Calculations on an O atom (neighbours In at 2.06 Å (which has 5 O), In at 2.08 Å (6 O), In at 2.10 Å (6 O)) in amorphous In-Ga-Zn oxide (In:Ga:Zn = 3:1:2) (defect-free, quenched sample 4, rearranged to a lower form, 1 eV broadening, energy scale calibrated to ZnO's measured peak) with r²SCAN with a full core hole (remark: not checked against measurements; a learned potential made the glass) yield a peak cross-section of the O K-edge absorption (1st of 2 peaks) of 0.83 Mb and a peak cross-section of the O K-edge absorption (2nd of 2 peaks) of 0.97 Mb.
With ωB97X-D3(BJ), we obtain for the gas-phase oxidative addition RhCl3 + HCl → RhHCl4 (remark: a ground state's spin is unsure; a species has a lower, rearranged form) a reaction entropy at 298 K and 1 bar of -131.8 J/(mol K) and a zero-point contribution to the reaction enthalpy of 7.0 kJ/mol.
Calculations on the Al adatom on fcc Al(311) (ideal cut) with DFT-PBEsol (remark: the same calculation in r2SCAN missed its lab check; a lower path may exist; no saddle was resolved above the path's highest minimum; the saddle point is unconfirmed) yield a migration barrier (across [0-11]) of 0.75 eV and an activation energy of diffusion, formation plus migration (across [0-11]) of 0.98 eV.
With harmonic transition-state theory on r²SCAN+rVV10//rev-vdW-DF2, we obtain for the dissociation of adsorbed CH<sub>3</sub>CHCHC into adsorbed CH<sub>2</sub>CHCHC and H on Ir(111) (remark: the same calculation in rev-vdW-DF2 missed its lab check on barriers) a log10 of the forward rate constant in s⁻¹ (200 °C) of 7.4, a log10 of the forward rate constant in s⁻¹ (300 °C) of 8.3, a log10 of the forward rate constant in s⁻¹ (400 °C) of 9.0 and a log10 of the backward rate constant in s⁻¹ (300 °C, per site at unit coverages) of 5.1.
Calculations on an O atom (bonded to 1 H at 0.96 Å and 1 Si at 1.61 Å with an angle of 123°; 5.7 Å into the amorphous SiO2 from the interface) in a stack of Si<sub>0.75</sub>Ge<sub>0.25</sub>(110)/SiO<sub>2</sub> heterostructure with the Si<sub>0.75</sub>Ge<sub>0.25</sub> epitaxially strained to Si with HSE06 ΔSCF (remark: atoms' shifts narrowly missed their lab check; one small model of the interface) yield a core-level O 1s binding-energy shift (relative to the mean line inside the amorphous SiO2) of 0.31 eV.
With DFT-r2SCAN, we obtain for yttrium-doped HfO<sub>2</sub>, monoclinic P21/c polymorph, 12.5% cation-site substitution, 3.12% of O sites vacant as compensation (coherent with the (001) plane of the polar phase at 0% biaxial strain, in its own most stable orientation, one SQS supercell (Hf<sub>28</sub>Y<sub>4</sub>O<sub>62</sub>)) (remark: not checked against measurements) a mean static permittivity (at fixed strain) of 17.4, a static permittivity normal to the film (at fixed strain, with its long axis along the film's normal and its twofold axis in the film's plane) of 15.4, a mean optical permittivity of 4.44, a lowest principal static permittivity (at fixed strain) of 15.1, a middle principal static permittivity (at fixed strain) of 18.4 and a highest principal static permittivity (at fixed strain) of 18.8.
Calculations on the etch reaction SrF2(s) + 2 Hacac(g) → Sr(acac)2(g) + 2 HF(g) of SrF<sub>2</sub> bulk [Fm-3m] with rev-vdW-DF2//r²SCAN+rVV10 (remark: only r2SCAN+rVV10 has a lab check's verdict) yield an overall reaction energy per atom removed of 3.38 eV.
With DFT (LDA), we obtain for the tetragonal P42/nmc phase of HfO<sub>2</sub> with 6.25% Si on cation sites, the dopants filling neighbouring cation planes one after another, planes normal to the polar phase's c axis (fully relaxed Hf<sub>30</sub>Si<sub>2</sub>O<sub>64</sub> supercell) (remark: the same calculation in r2SCAN+rVV10 missed its lab check; the tetragonal cell is distorted, and is tetragonal only on average) an energy relative to the polar Pca21 phase of -15.1 meV per formula unit.